First-principles data

Formula; Space group; Case; Method; Remark; Total-energy difference E − E(ordered Cmm2) [meV atom⁻¹]
Li3 Nb1 S2 Se2; Cc; -; MACE-MPA-0+D3(BJ) (machine-learned potential); doubtful: a label or description may not fit the structure that was computed; 1.237
ordered In0.5Ga0.5P0.25As0.75; Cc; P1 chemical order, 58% hetero-pairs; DFT-r2SCAN; -; 5.301
InGa3P2Sb2; Cmm2; P1 order; DFT-r2SCAN; -; 0.000
In3AlP2Sb2; C2; -; PBEsol+D3(BJ); doubtful: it includes the strain energy of another functional's geometry; 5.998